DFT results

Formula	Space group	Case	Theory	Energy of formation [eV]
Si9C	R3m	neutral Si vacancy (site 6 of 9), 40-atom cell, C-rich	PBEsol	2.8
Al5As3GaP3	P3m1, no. 156	neutral point defect Ga_Al (site 3 of 5), 48-atom cell, from the pure elements	PBEsol	0.3